Calculated properties

## Mo2C (Pbcn), Ga diffusion via vacancies, Mo-site substitution plus Mo vacancy, a < c < b cell convention
RPBE on r²SCAN geometries results
remark: not checked against measurements; activation energies built on it missed their lab check
barrier to migration parallel to the (010) plane: 2.95 eV
upper limit on the migration energy for diffusion in all three dimensions: 3.07 eV
highest transition-state energy among the impurity hops, referenced to the ground-state impurity–vacancy complex: 0.73 eV

## diffusion of the Ru vacancy along the coincidence interface of RuAl(110) with O-terminated α-quartz SiO2(0001), 10:6 supercell match, relative rotation 0°, with the strain (1.1% and -1%) applied to SiO2
DFT (PBEsol) results
remark: the same calculation in r2SCAN missed its lab check; an idealized interface; not relaxed in its magnetic state; the interface was relaxed in a higher electronic state
activation energy for migration along [001]: 5.07 eV

## Hf (P63/mmc), Fe interstitial migration
optB86b-vdW on r²SCAN geometries results
remark: not checked against measurements; activation energies built on it missed their lab check
Em along [001]: 0.19 eV
barrier to long-range 3D migration: 0.38 eV

## ZrC (Fm-3m), Si diffusion via vacancies, on the C sublattice, in a pair with one C vacancy
PBEsol on r²SCAN geometries results
remark: not checked against measurements; activation energies built on it missed their lab check
barrier to long-range 3D migration: 2.56 eV
highest transition-state energy among the impurity hops, referenced to the ground-state impurity–vacancy complex: 2.56 eV

## Ta vacancy diffusing along the (10-13) twin boundary of WC-prototype TaN
r2SCAN meta-GGA results
remark: not checked against measurements
activation energy for migration along [1-210]: 2.41 eV
activation energy for migration along [30-3-2]: 3.35 eV
excess migration barrier over bulk for the easiest direction: 0.35 eV
migration barrier in the easiest direction minus the bulk's, plus the segregation energy: -0.94 eV

## bromellite (BeO), Ga interstitial migration, path: the lowest for long-range travel within one plane, charge +1
DFT (PBEsol) results
remark: not checked against measurements
activation energy for migration: 1.34 eV

## Ru2Al3 (I4/mmm), Sb diffusion via vacancies, on the Al sublattice, in a pair with one Al vacancy
RPBE on r²SCAN geometries results
remark: not checked against measurements; an upper bound; activation energies built on it missed their lab check
barrier to migration parallel to the (001) plane: 1.52 eV
upper limit on the migration energy for diffusion in all three dimensions: 3.60 eV
highest transition-state energy among the impurity hops, referenced to the ground-state impurity–vacancy complex: 1.28 eV

## IrSi (Pnma), Zn diffusion via vacancies, at a Si lattice site with a paired Si vacancy, cell axes ordered b < a < c
PBEsol on r²SCAN geometries results
remark: not checked against measurements; activation energies built on it missed their lab check
Em along [010]: 0.98 eV
upper limit on the migration energy for diffusion in all three dimensions: 1.72 eV
highest transition-state energy among the impurity hops, referenced to the ground-state impurity–vacancy complex: 0.53 eV